Calculated properties

1. Th_Ir at the fcc Ir Σ9 (221)[1-10] symmetric tilt grain boundary, Th boundary coverage Γ = 1/(0.45 nm²), extension normal to the boundary at 0 K with the in-plane lattice clamped, bicrystal with 76 sites, least width 5.4 Å and 13 Å between adjacent boundaries: r2SCAN (remark: a rearranged structure's, as it gave way in part first, so it may depend much on the loading steps) ½(σxx + σyy) at peak σzz, z along the loading normal, tension positive 13.3 GPa, shear stress on the boundary plane at the peak normal stress 0.0 GPa